Calculations on TiZr3Se8 [#38] with GGA-PBE yield a harmonic mean of the directional hole effective masses of 0.273 m_e.

With GGA-PBE, we obtain for chalcopyrite beryllium silicon nitride [#122] (uniaxial [001] strain of +1.6%) a harmonic mean of the directional hole effective masses of 0.854 m_e.

Calculations on SnGeSi2O8 [#35] with GGA-PBE yield a harmonic mean of the directional hole effective masses of 1.430 m_e.

With GGA-PBE, we obtain for TiZrBa2O6 [#123] (-3% equibiaxial strain in (001)) a harmonic mean of the directional hole effective masses of 1.133 m_e.